Simulation summary

1. Ga2Al2P3As [Pm, no. 6], +0.8% uniaxial deformation along [100]: GGA-PBEsol longest distance from Ga to its first shell of neighbours 2.456 Å, mean transverse strain -0.151 %
2. monoclinic Ga2O3, +1.5% isotropic strain within the (001) plane: GGA-PBEsol longest distance from Ga to its first shell of neighbours 2.098 Å, strain normal to the (001) plane -0.916 %
3. GaInAs2 [Aem2, no. 39]: r²SCAN longest distance from Ga to its first shell of neighbours 2.497 Å
4. AuGaSSe [Cm], -1% biaxial strain in the (001) plane: r²SCAN+D3(BJ) longest distance from Ga to its first shell of neighbours 2.529 Å, strain normal to the (001) plane 1.536 %
5. Ga4SbP3As2 [Cm, no. 8], +2% isotropic strain within the (001) plane: GGA-PBEsol longest distance from Ga to its first shell of neighbours 2.490 Å, strain normal to the (001) plane -1.915 %
6. Mg10TlGa [C2], -1.5% biaxial strain in the (001) plane: GGA-PBE longest distance from Ga to its first shell of neighbours 3.156 Å, strain normal to the (001) plane 1.530 %
7. AlGaB2N4 [Amm2, no. 38], -1% uniaxial deformation along [100]: GGA-PBEsol longest distance from Ga to its first shell of neighbours 1.885 Å, mean transverse strain 0.167 %
8. Ga3In2P2As3 [Imm2, no. 44], -1.5% uniaxial deformation along [001]: GGA-PBEsol longest distance from Ga to its first shell of neighbours 2.460 Å, mean transverse strain 0.502 %
9. GaAlIn6S8 [Amm2, no. 38], +2.4% isotropic strain within the (010) plane: r²SCAN longest distance from Ga to its first shell of neighbours 2.309 Å, strain normal to the (010) plane -2.542 %
10. Al3GaN4 [C2/m, no. 12], +2% isotropic strain within the (001) plane: GGA-PBEsol longest distance from Ga to its first shell of neighbours 1.931 Å, strain normal to the (001) plane -1.200 %
11. InGaAsSb [Pmm2, no. 25]: GGA-PBE longest distance from Ga to its first shell of neighbours 2.676 Å
12. GaB3N2As2 [Pmm2, no. 25]: rev-vdW-DF2 longest distance from Ga to its first shell of neighbours 1.811 Å